Si (space group Fd-3m), He interstitial at the perfect screw (0°) dislocation, Burgers vector 1/2⟨110⟩, line along ⟨110⟩, core structure: glide set, reconstructed with a double period, one defect per 15.4 Å of line
functional: r2SCAN
dNN(He) at the dislocation core, q = 0: 2.68 Å
Loewdin partial charge of the helium atom at the dislocation core, for overall defect charge 0: 0.04 e
lowest-energy site to core center distance (q = 0): 2.0 Å
excess Voronoi volume of its most stable site in the clean dislocation core, for charge state 0: 2.8 %

Ge (space group Fd-3m), interstitial helium atom at a 90° Shockley partial dislocation, Burgers vector 1/6⟨112⟩, line along ⟨110⟩, glide plane (111), core structure: glide set, with the single-period reconstruction, one defect per 16.1 Å of line
functional: r2SCAN
nearest-neighbor distance of He in bulk, q = 0: 2.51 Å
Löwdin charge of He in the bulk, charge state 0: 0.05 e
defect-induced volume change upon relaxation in the bulk, charge 0: 4.7 Å³